Calculated properties

Crystal	Symmetry	Functional	Remark	Result
CaNiAs2	Cmcm	r²SCAN	-	density 5.51 g/cm³; energy above competing phases 38 meV/atom; states at Fermi level 0.36 per eV per atom
stibioclaudetite (SbAsO3)	-	r²SCAN+rVV10	-	density 5.12 g/cm³; energy above competing phases -15 meV/atom; cohesive energy 4.27 eV/atom
Sb2TeBr	No. 166	r²SCAN+rVV10	-	shear modulus 13 GPa; Young's modulus 33 GPa
AlB2-type ThSi2 (10-11) surface	-	r²SCAN	-	work function 3.78 eV
Sr4SeS3	C2/m	DD-RSH-CAM with spin-orbit coupling	-	computed excess of the least direct gap over the band gap by DD-RSH-CAM 0.40 eV
Sc2Fe3Ir	No. 194	r²SCAN	-	volume 15.2 Å³ per atom
Gd2HgO4	No. 12	HSE	the magnetic order is undecided	largest atomic moment 6.86 μB; magnetisation 0.00 T; lead of parallel spins over the best other order -2 meV per magnetic atom
MoCoAs (112) surface	No. 62	r²SCAN	-	surface energy 1.49 J/m²
Sr2MnSnO6	Fm-3m	r²SCAN+U	-	formation energy -2.52 eV per atom
NaSm2Rh2	No. 71	r²SCAN	4f moments left out	net magnetic moment 0.00 μB per atom
SrCaO2	No. 123	the RPA on formation and cohesion (on r²SCAN's orbitals)	-	cohesive energy by the RPA 5.09 eV per atom; formation energy by the RPA -3.09 eV per atom
MgRuO4	No. 13	r²SCAN	-	bulk modulus 146 GPa
Ba(ClO3)2 (010) surface	No. 43	r²SCAN	-	ionization potential 7.44 eV
chalcopyrite CdSnP2	No. 122	the RPA on formation and cohesion (on r²SCAN's orbitals)	-	cohesive energy by the RPA 2.92 eV per atom
CaB2C4	No. 38	AFQMC on the volume (with the RPA's size correction)	-	volume by AFQMC 11.41 Å³ per atom; correction by AFQMC to the volume 0.7 %; bulk modulus by AFQMC 112.6 GPa
HgZn3Te4	No. 121	HSE	-	computed band gap 1.56 eV
Hf2TlC	No. 194	r²SCAN	-	formation energy -0.72 eV per atom
Sc12Co6Al	No. 204	r²SCAN	-	bulk modulus 75 GPa
AgInI4	I-4	r²SCAN+rVV10	-	energy to give off solid I 0.55 eV per I atom; mass that the first step gives off as I 17.4 %
Sc3ZnC	No. 221	r²SCAN	-	bulk modulus 100 GPa
defect chalcopyrite ZnIn2Se4	-	r²SCAN+rVV10	-	bulk modulus 38 GPa
NiSn	P63/mmc	r²SCAN	-	net magnetic moment 0.00 μB per atom
SrWN3 (103) surface	No. 14	r²SCAN	perhaps lowered by a distortion	surface energy 1.00 J/m²
NaRaP3O9·3H2O	No. 2	r²SCAN0	-	formation energy -2.03 eV per atom